First-principles data

Formula & Symmetry & Case & Functional & Surface formation energy [J/m²] \\
\hline
KHgSb & P63/mmc & (0001) surface & r2SCAN meta-GGA & 0.3 \\
rhombohedral scandium tin boride Sc$_{17}$SnB$_{36}$ & R$\bar{3}$m & (10$\bar{1}$4)-oriented surface & r2SCAN meta-GGA & 2.8 \\
hexagonal lithium thallium molybdenum oxide LiTl$_3$Mo$_2$O$_8$ & P6$_3$mc & (0001)-oriented surface & r2SCAN meta-GGA & 0.3 \\
Mg4(CN2)N2 & Pnma & (001) surface & r2SCAN meta-GGA & 1.1 \\